Q: What does PBE0-D3(BJ)//ωB97X-D3(BJ) give for the gas-phase oxidative addition Rh(MeCp) + SiH2Cl2 → Rh(SiH2Cl)(MeCp)Cl (remark: the same calculation in ωB97M-V missed its lab check on transition metals' reaction enthalpies)?
A: The enthalpy change of the reaction at 298 K is -183.2 kJ/mol.

Task: estimate the r2SCAN-D4//PBE0-D3(BJ) result for the gas-phase reaction SiH3Br → SiH2Br + H (remark: not checked against measurements).
Answer: reaction enthalpy Δ_rH at T = 298 K 360.9 kJ/mol

Q: What does PBE0-D3(BJ)//ωB97X-D3(BJ) give for the gas-phase ligand exchange MoF6 + TiCl4 → MoClF5 + TiCl3F (remark: not checked against measurements)?
A: The enthalpy change of the reaction at 298 K is 3.2 kJ/mol.

Q: What does PBE0-D3(BJ)//ωB97X-D3(BJ) give for the ligand-exchange pathway from Al(CH3)2Cl + Si2H6 to AlH(CH3)2 + SiH3SiH2Cl in the gas phase (remark: not checked against measurements)?
A: The enthalpy change of the reaction at 298 K is 86.9 kJ/mol.

Q: What does ωB97M-V//PBE0-D3(BJ) give for the gas-phase reaction SnH3(NEt2) → SnH4 + EtN=CHMe (remark: not checked against measurements)?
A: The reaction enthalpy ΔH_r at T = 298 K is 57.2 kJ/mol, the reaction Gibbs energy, Δ_rG, at T = 298 K and p = 1 bar is 13 kJ/mol, the reaction Gibbs energy, Δ_rG, at T = 500 K and p = 1 bar is -19 kJ/mol and the reaction Gibbs energy, Δ_rG, at T = 700 K and p = 1 bar is -50 kJ/mol.

Task: estimate the PBE0-D3(BJ) result for the gas-phase reaction Mg(OEt)2 → MgH(OEt) + MeCHO (remark: not checked against measurements).
Answer: reaction enthalpy ΔH_r at T = 298 K 170.1 kJ/mol and ΔS of reaction at T = 298 K and p = 1 bar 156 J/(mol K)

Q: What does rev-vdW-DF2//PBE0-D3(BJ) give for the gas-phase reaction AlH2(N(CH3)2) → AlH2 + N(CH3)2 (remark: not checked against measurements)?
A: The reaction enthalpy Δ_rH at T = 298 K is 379.2 kJ/mol.

Q: What does ωB97M(2)//PBE0-D3(BJ) give for the gas-phase reaction Hf(N(CH3)2)4 → Hf(N(CH3)2)3 + N(CH3)2 (remark: not checked against measurements)?
A: The reaction enthalpy Δ_rH at T = 298 K is 397.7 kJ/mol.